Computed values

formula; symmetry; functional; result
Pt3 Si4 V1 Y2; P-4m2; r2SCAN meta-GGA; "11 component of the elastic stiffness tensor in Voigt notation 233 GPa; 12 component of the elastic stiffness tensor in Voigt notation 96.1 GPa; 13 component of the elastic stiffness tensor in Voigt notation 125 GPa; 33 component of the elastic stiffness tensor in Voigt notation 233 GPa; 44 component of the elastic stiffness tensor in Voigt notation 74.2 GPa; 66 component of the elastic stiffness tensor in Voigt notation 62.8 GPa"
ordered ScGe0.5Si0.5; P21/m; r2SCAN meta-GGA; "44 component of the elastic stiffness tensor in Voigt notation 102 GPa; 55 component of the elastic stiffness tensor in Voigt notation 72.1 GPa; 66 component of the elastic stiffness tensor in Voigt notation 54.9 GPa; 15 component of the elastic stiffness tensor in Voigt notation -19.7 GPa; 25 component of the elastic stiffness tensor in Voigt notation 17.3 GPa; 35 component of the elastic stiffness tensor in Voigt notation -0.4 GPa"
C8H24As6BiN2RbS12; R-3; r²SCAN+rVV10; "11 component of the elastic stiffness tensor in Voigt notation 35.9 GPa; 12 component of the elastic stiffness tensor in Voigt notation 7.2 GPa; 13 component of the elastic stiffness tensor in Voigt notation 7.2 GPa; 33 component of the elastic stiffness tensor in Voigt notation 31.2 GPa; 44 component of the elastic stiffness tensor in Voigt notation 8.1 GPa; 14 component of the elastic stiffness tensor in Voigt notation -1.5 GPa"
As3 Ge3 K1; Pnma; r²SCAN+rVV10; "11 component of the elastic stiffness tensor in Voigt notation 36.1 GPa; 12 component of the elastic stiffness tensor in Voigt notation 23.8 GPa; 13 component of the elastic stiffness tensor in Voigt notation 5.2 GPa; 22 component of the elastic stiffness tensor in Voigt notation 105 GPa; 23 component of the elastic stiffness tensor in Voigt notation 6.8 GPa; 33 component of the elastic stiffness tensor in Voigt notation 20.5 GPa"